Within DFT (r2SCAN), a neutral oxygen vacancy defect in Ni4 O16 V1 W3 [P2, no. 3] is found to have a net moment change per monovacancy (ΔM<sub>vac</sub>) of 1.82 μB.

A neutral neodymium vacancy defect in C1 Nd2 O5 [Cmcm, no. 63] was studied in DFT (r2SCAN) (remark: 4f moments left out), where its net moment change per monovacancy (ΔM<sub>vac</sub>) equals 3 μB.

Within r²SCAN+rVV10, a neutral boron vacancy defect in hexagonal BN is found to have a net moment change per monovacancy (ΔM<sub>vac</sub>) of 1 μB.

Within r²SCAN+U, a neutral O vacancy in YBi11W4Te4O42 [P1] is found to have a net moment change per monovacancy (ΔM<sub>vac</sub>) of 0.00 μB.

A neutral nitrogen vacancy defect in Hf1 N4 Si2 [R-3m, no. 166] was studied in DFT (r2SCAN), where its net moment change per monovacancy (ΔM<sub>vac</sub>) equals 0.00 μB.

Within DFT (r2SCAN), a neutral germanium vacancy defect in Ge2 N3 Ti4 [R-3m, no. 166] is found to have a net moment change per monovacancy (ΔM<sub>vac</sub>) of 0.00 μB.

Within DFT (r2SCAN), a neutral zinc vacancy defect in zinc-blende ZnS [F-43m, no. 216] is found to have a net moment change per monovacancy (ΔM<sub>vac</sub>) of 1.57 μB.

Within DFT (r2SCAN), a neutral tin vacancy defect in Ca1 I4 Sn1 [P2/m, no. 10] is found to have a net moment change per monovacancy (ΔM<sub>vac</sub>) of 0.00 μB.

A neutral cobalt vacancy defect in Al7 Co5 Cu3 Si1 [R3m, no. 160] was studied in DFT (r2SCAN), where its net moment change per monovacancy (ΔM<sub>vac</sub>) equals 1.86 μB.

Within DFT (r2SCAN), a neutral platinum vacancy defect in L10 CoPt is found to have a net moment change per monovacancy (ΔM<sub>vac</sub>) of 0.13 μB.

A neutral titanium vacancy defect in O20 Sb1 Ti6 Zr3 [P1, no. 1] was studied in DFT (r2SCAN), where its net moment change per monovacancy (ΔM<sub>vac</sub>) equals 0.00 μB.

Within DFT (r2SCAN), a neutral zinc vacancy defect in ordered Mg<sub>0.5</sub>Zn<sub>0.5</sub>S [Pna2<sub>1</sub>, no. 33] is found to have a net moment change per monovacancy (ΔM<sub>vac</sub>) of 2 μB.

Within DFT (r2SCAN), a neutral C vacancy in Zr3NbC4 [R-3m] is found to have a net moment change per monovacancy (ΔM<sub>vac</sub>) of 0.00 μB.

A neutral lead vacancy defect in Ba1 O2 Pb1 [P2<sub>1</sub>/c, no. 14] was studied in DFT (r2SCAN), where its net moment change per monovacancy (ΔM<sub>vac</sub>) equals 0.00 μB.

Within DFT (r2SCAN), a neutral Ni vacancy in Ni2Si [Pnma] is found to have a net moment change per monovacancy (ΔM<sub>vac</sub>) of 0.00 μB.

Within DFT (r2SCAN), a neutral calcium vacancy defect in As2 Au2 Ca1 Rb1 [P-3m1, no. 164] is found to have a net moment change per monovacancy (ΔM<sub>vac</sub>) of 0.00 μB.

A neutral Se vacancy in LaPd3Se4 [Pm-3n] was studied in DFT (r2SCAN), where its net moment change per monovacancy (ΔM<sub>vac</sub>) equals 0.00 μB.

A neutral indium vacancy defect in In3 La2 Pt4 [Cmce, no. 64] was studied in DFT (r2SCAN), where its net moment change per monovacancy (ΔM<sub>vac</sub>) equals 0.00 μB.

Within r²SCAN+U, a neutral V vacancy in Ca3VO4 [R-3m] is found to have a net moment change per monovacancy (ΔM<sub>vac</sub>) of 1 μB.

A neutral N vacancy in Mg2Cr3N5 [Cmc21] was studied in DFT (r2SCAN), where its net moment change per monovacancy (ΔM<sub>vac</sub>) equals 1 μB.

Within r²SCAN+rVV10, a neutral Te vacancy in rock-salt BaTe [Fm-3m] is found to have a net moment change per monovacancy (ΔM<sub>vac</sub>) of 0.98 μB.

A neutral oxygen vacancy defect in Ba5 La1 O18 Ta4 Zn2 [P3, no. 143] was studied in DFT (r2SCAN), where its net moment change per monovacancy (ΔM<sub>vac</sub>) equals 0.29 μB.

A neutral oxygen vacancy defect in O6 Ra2 Ta1 Zr1 [Fm-3m, no. 225] was studied in DFT (r2SCAN), where its net moment change per monovacancy (ΔM<sub>vac</sub>) equals 0.00 μB.

Within r²SCAN+rVV10, a neutral Te vacancy in RuTeS [P21/c] is found to have a net moment change per monovacancy (ΔM<sub>vac</sub>) of 0.00 μB.